Calculated properties

| compound | space group | system | method | result |
|---|---|---|---|---|
| Ba<sub>3</sub>Sn<sub>2</sub> | #96 | -1.5% axial strain along [001] at fixed cross-section | HSE06@PBE | calculated smallest direct gap 0.999 eV |
| In2ClI | Amm2 | +3.6% biaxial strain in the (001) plane | LDA | calculated band gap 0.82 eV |
| TaVCSi | #160 | P = 10 GPa | PBE | calculated band gap 0.00 eV |
| SnSiO<sub>4</sub> | #164 | - | MACE-MPA-0 (machine-learned potential) | shear modulus (Hill average) 14.28 GPa; Young's modulus (Hill average) 40.68 GPa; elastic constant C11 114.9 GPa; elastic constant C12 62.88 GPa; elastic constant C13 69.97 GPa; elastic constant C33 208.4 GPa |